## silicon-I, interstitial yttrium atom, charge +1, spin 1, about C3v symmetry, nucleus: Si with 4 Si at 2.34 to 2.36 Å, 4.55 Å from the atom with the most spin, mean of 6 alike
HSE06 results
remark: the ground state is unsure; the isotropic part lacks core polarization
weakest principal silicon-29 hyperfine coupling: -12.7 MHz
²⁹Si A-tensor principal component of second-largest magnitude: -12.7 MHz
largest-magnitude principal component of A(²⁹Si): -13.0 MHz

## 4H-SiC (P63mc), B on C's site next to interstitial H, 4H polytype, charge -1, spin 1/2, on the quasi-cubic site of C, about Cs symmetry, nucleus: Si with 3 C at 1.89 to 1.91 Å and 1 B at 1.93 Å, 2.9 Å from the atom with the most spin, mean of 2 alike
HSE06 results
remark: this charge is never the stable one; the isotropic part lacks core polarization
weakest principal silicon-29 hyperfine coupling: -11.5 MHz
²⁹Si A-tensor principal component of second-largest magnitude: -12.5 MHz
largest-magnitude principal component of A(²⁹Si): -25.3 MHz

## beta-silicon nitride (P63/m, #176), silicon-site platinum, charge +1, spin 1/2, about Cs symmetry, nucleus: Si with 4 N at 1.72 to 1.73 Å, 3.15 Å from the atom with the most spin, mean of 2 alike
HSE06 results
remark: the isotropic part lacks core polarization
weakest principal silicon-29 hyperfine coupling: -11.0 MHz
²⁹Si A-tensor principal component of second-largest magnitude: -11.3 MHz
largest-magnitude principal component of A(²⁹Si): -16.0 MHz